DFT results

GGA-PBEsol gives Ga3Al4P6As in R3m, #160 (ε_biax = +1.2% in the (0001) plane) a ΔE vs. the undeformed cell of 3.271 meV per atom and an average in-plane stress (σ_xx + σ_yy)/2 (tensile > 0) of 2.154 GPa.

PET-OMAD-S (machine-learned potential) predicts that Ge2Sn3C3 in Pm, #6 (-0.75% [100] uniaxial strain) has a ΔE vs. the undeformed cell of 0.297 meV per atom and a uniaxial stress (tension positive) of -0.746 GPa.

r²SCAN predicts that WCrNi in Imma, #74 (ε_biax = -2% in the (010) plane) (remark: doubtful) has a ΔE vs. the undeformed cell of 13.63 meV per atom.

PET-OMAD-S (machine-learned potential) predicts that ordered PbS0.25Se0.5Te0.25 in F222, #22 (biaxially strained by +3% in the (110) plane, cell otherwise fixed) has a ΔE vs. the undeformed cell of 16.68 meV per atom and an average in-plane stress (σ_xx + σ_yy)/2 (tensile > 0) of 2.861 GPa.